- Ga₄La₉ [I4/m, #87], (110) surface plane, thickness t = 8.6 Å: optB88-vdW WF 3.20 eV
- CaCu2Al [R3m], (11-20) surface, 6.3 Å film: DFT-r2SCAN WF 3.56 eV
- Cu₃YSr₂O₆ [P4/mmm, #123], (101) surface plane, thickness t = 3.6 Å: DFT-HSE06 WF 4.59 eV
- In₃Mg₄ [Immm, #71], (001) surface plane, thickness t = 11.1 Å: DFT-r2SCAN WF 3.62 eV
- Fe₂Te [P3̄m1, #164], two-dimensional structure, layer count 1: rVV10 WF 4.20 eV
- Ni₂LaBaAs₂ [P3̄m1, #164], (112̄0) surface plane, thickness t = 8.2 Å: HSEsol WF 3.51 eV
- PtPdGe [P6₃mc, #186], (101̄0) surface plane, thickness t = 14.2 Å: HSE03 WF 4.69 eV
- CrP₂ [C2/m, #12], (100) surface plane, thickness t = 7.1 Å: HSE03 WF 4.67 eV
- Ta3Mo, (001) film, about 11 Å thick ({332} on the underlying cubic axes), with Nb for the outermost Ta: DFT-PBEsol WF 3.94 eV
- ZrPd2In [P4/mmm], (110) surface, 9.6 Å film: DFT (LDA) WF 4.33 eV
- Cu₅Sb, film, in (010) orientation,, ~8 Å thick, outermost Sb replaced by Bi: HISS WF 4.19 eV
- ScLa₄Mg₃, film, in (110) orientation,, with a thickness of about 11 Å: DFT-PBEsol WF 3.02 eV
- NiAgS₂ [P6₃/mmc, #194], (112̄0) surface plane, thickness t = 6.6 Å: DFT-PBEsol WF 5.19 eV
- Ga₃Mn₂ [P4/m, #83], (110) surface plane, thickness t = 8.5 Å: HISS WF 4.06 eV
- WV₂, film, in (101̄0) orientation,, ~11 Å thick ({211} of the parent cubic lattice): MS-PBEl WF 3.79 eV
- AuIr₂Si₂ [I4/mmm, #139], (101) surface plane, thickness t = 6.9 Å: DFT-HSE06 WF 4.47 eV
- CoIr₃ [I4/mmm, #139], (100) surface plane, thickness t = 3.7 Å: DFT-HSE06 (remark: doubtful) WF 5.17 eV
- Ag₅MgCa [I4̄m2, #119], (100) surface plane, thickness t = 3.5 Å: MGGAC WF 4.20 eV
- Pt₂La₂Ca [P4/mbm, #127], (101) surface plane, thickness t = 14.4 Å: DFT-r2SCAN WF 2.80 eV
- Pt4Au [I4/m], (101) surface, 10.0 Å film: HISS WF 5.21 eV
- PdYMg [Pnma, #62], (001) surface plane, thickness t = 17.1 Å: DFT-r2SCAN WF 3.09 eV
- Ta4W, (100) film, about 7 Å thick ({210} on the underlying cubic axes), with Mo for the outermost Ta: HISS WF 4.21 eV
- Rh₅Nb, film, in (100) orientation,, with a thickness of about 8 Å: rev-vdW-DF2 WF 4.81 eV
- filled beta-Mn-type Pd₂Mo₃N, (001) surface plane, thickness t = 6.8 Å: DFT-r2SCAN WF 4.35 eV